Calculations on NaCuNiF6 in R-3 with r2SCAN+rVV10 yield a largest atomic moment of 1.42 μB and a magnetisation of 0.00 T.
Calculations on K2V(BO3)2 in R-3m with r2SCAN+rVV10 (remark: the magnetic order is undecided) yield a largest atomic moment of 0.83 μB, a magnetisation of 0.09 T and a lead of parallel spins over the best other order of 0.0 meV per magnetic atom.
Calculations on beta-pyrochlore RbOs2O6 with r2SCAN yield a largest atomic moment of 0.79 μB and a size of the spin polarisation at Fermi level of 0.0 %.
Calculations on SrNi5 in P-3 with r2SCAN (remark: the magnetic order is undecided) yield a largest atomic moment of 0.80 μB, a magnetisation of 0.00 T, a size of the spin polarisation at Fermi level of 0.0 % and a lead of parallel spins over the best other order of -2 meV per magnetic atom.
Calculations on Ba3FeO4 in P63/m with HSE06 yield a largest atomic moment of 3.23 μB, a magnetisation of 0.30 T and a lead of parallel spins over the best other order of 0.0 meV per magnetic atom.
With r2SCAN+rVV10, we obtain for KCrCl3 in P2/m a largest atomic moment of 3.25 μB, a magnetisation of 0.00 T and a lead of parallel spins over the best other order of -33 meV per magnetic atom.
Calculations on Mn2TiO6 in P1 with r2SCAN+rVV10 yield a largest atomic moment of 2.49 μB, a magnetisation of 0.39 T and a lead of parallel spins over the best other order of -25 meV per magnetic atom.
Calculations on AgUOsO6 in P21 with r2SCAN yield a largest atomic moment of 1.12 μB, a magnetisation of 0.00 T and a lead of parallel spins over the best other order of -92.3 meV per magnetic atom.
Calculations on K2LiAgF6 in Fm-3m with r2SCAN yield a largest atomic moment of 0.95 μB, a magnetisation of 0.00 T and a lead of parallel spins over the best other order of -13 meV per magnetic atom.
Calculations on GdNbB4 in P6/mmm with r2SCAN yield a largest atomic moment of 7.00 μB, a magnetisation of 1.29 T, a size of the spin polarisation at Fermi level of 12 % and a lead of parallel spins over the best other order of 6 meV per magnetic atom.
Calculations on Cs2MnBr5 in P4/mmm with r2SCAN yield a largest atomic moment of 3.79 μB, a magnetisation of 0.00 T and a lead of parallel spins over the best other order of -58 meV per magnetic atom.
Calculations on Sr3MgCoO6 in R-3c with r2SCAN+U yield a largest atomic moment of 1.06 μB, a magnetisation of 0.00 T and a lead of parallel spins over the best other order of -1 meV per magnetic atom.
With r2SCAN+U, we obtain for KCo2F6 in Cm a largest atomic moment of 3.03 μB, a magnetisation of 0.00 T and a lead of parallel spins over the best other order of -90 meV per magnetic atom.
With PBE, we obtain for thiospinel Co2MnS4 a largest atomic moment of 3.43 μB, a magnetisation of 0.00 T and a lead of parallel spins over the best other order of -180.4 meV per magnetic atom.
With r2SCAN, we obtain for KNaMnI4 in P-4 a largest atomic moment of 4.45 μB, a magnetisation of 0.00 T and a lead of parallel spins over the best other order of 0.0 meV per magnetic atom.
With r2SCAN, we obtain for cubic PbVO3 in Pm-3m a largest atomic moment of 0.87 μB, a magnetisation of 0.20 T, a size of the spin polarisation at Fermi level of 100 % and a lead of parallel spins over the best other order of 13 meV per magnetic atom.